Calculated properties

Calculations on Ta2H3 (space group Fdd2) (spin-orbit: if heavy) with Eliashberg theory (on r2SCAN's linear response, with PBEsol's spin-orbit correction) yield a coherence length ξ of the defect-free superconductor from r2SCAN, with any correction for spin-orbit interaction of 34 nm, a relative width of the superconducting gap distribution on the Fermi surface in r2SCAN, with any spin-orbit coupling correction of 50 % and a λ⟨ω²⟩ (r2SCAN, with any SOC correction) of 2987 meV².